DFT results

Task: estimate the r2SCAN result for the recoil ejection of HfF from the surface of hydroxylated m-HfO<sub>2</sub> (-111) with 2.3/nm² terminal OH and 2.3/nm² bridging OH, subsequently modified by replacing OH with F (4.6/nm²) (kick along the outward surface normal applied to HfF as a unit, bridging ligands included, 5 Hf-O, 1 Hf-F and 1 F-Hf surface bonds, Hf 1.19 Å beneath the topmost atom, 1.31 nm² supercell, T = 0 K).
Answer: mean length of its Hf-O bonds to the surface before the kick 2.12 Å, d(Hf–F) for the bond to the surface before the kick 2.57 Å, d(F–Hf) for the bond to the surface before the kick 2.12 Å, Hf-F bond distance internal to the group, pre-kick 2.15 Å, total QTAIM charge of the group prior to recoil 1.93 e and Bader charge on the kicked Hf atom before the kick 2.68 e